DFT results

When Sr2Al2O5 [Ima2] is calculated with r²SCAN, the magnetic moment per atom is 0.00 Bohr magnetons per atom.